Computed values

Within r2SCAN+rVV10, Cu3PSe4(010) [Pmn2_1] on ZrS2(0001) [P-3m1] is found to have a work of separation of 0.338 J/m², a shortest distance across of 2.33 Å and an interface dipole of -0.669 eV.

Within r2SCAN+rVV10, R-3m RbDyO2(0001) on I-42d AgInS2(103), fit 3 is found to have a work of separation of 0.357 J/m², a shortest distance across of 3.29 Å and an interface dipole of -3.82 eV.

Within r2SCAN+rVV10, Imma SiB3(010) on I4/m Ba2CaWO6(112) is found to have a work of separation of 2.15 J/m², a shortest distance across of 1.67 Å and an interface dipole of 1.66 eV.

NiGe(001) [Pnma] on Mg(0001) [P6_3/mmc] was studied in r2SCAN+rVV10, where its work of separation equals 2.17 J/m², its shortest distance across equals 2.63 Å and its contact potential equals 0.854 eV.

Immm CsS(101) on Pm-3m BaZrO3(110) was studied in r2SCAN+rVV10, where its work of separation equals 0.705 J/m², its shortest distance across equals 2.78 Å and its interface dipole equals -3.02 eV.

TiN(100) [Fm-3m] on CoPt(001) [P4/mmm] was studied in r2SCAN+rVV10, where its work of separation equals 2.90 J/m², its shortest distance across equals 1.91 Å and its contact potential equals -1.70 eV.

Within r2SCAN+rVV10, K3OI(110) [Pm-3m] on CuGaS2(110) [I-42d] is found to have a work of separation of 0.345 J/m², a shortest distance across of 3.20 Å and an interface dipole of -2.32 eV.

Within r2SCAN+rVV10, PbTiO3(100) [P4mm] on Ge(110) [Fd-3m], fit 2 is found to have a work of separation of 0.724 J/m², a shortest distance across of 1.91 Å and an interface dipole of -0.255 eV.

Within r2SCAN+rVV10, VB2(10-11) [P6/mmm] on Ti3AlC2(0001) [P6_3/mmc] is found to have a work of separation of 4.64 J/m², a shortest distance across of 2.18 Å and a contact potential of -0.0877 eV.

Pnma LaLuO3(100) on Fm-3m AgCl(100) was studied in r2SCAN+rVV10, where its work of separation equals 0.995 J/m², its shortest distance across equals 2.15 Å and its interface dipole equals 0.281 eV.

Ir(110) [Fm-3m] on SrTa2O6(100) [Pnma] was studied in r2SCAN+rVV10 (remark: this method failed a lab check: work of separation), where its work of separation equals 1.59 J/m².

Cu(111) [Fm-3m] on TaNi3(100) [Pmmn] was studied in r2SCAN+rVV10, where its work of separation equals 4.38 J/m², its shortest distance across equals 2.50 Å and its contact potential equals -0.0816 eV.